Calculated properties

rhombohedral Ba2 Nb1 O6 Sb1 in R3 / r2SCAN, averaged at 300 K / mean hole mass 0.91 mₑ
cubic MnTe (manganese telluride) in F-43m / r2SCAN+rVV10, averaged at 300 K / mean hole mass 3.76 mₑ; vs measured: MnTe (hexagonal, P63/mmc): hole mass 0.35 m_e (single crystal, 2.5e+17 carriers per cm³, 100 K, p-type, from thermopower and resistivity)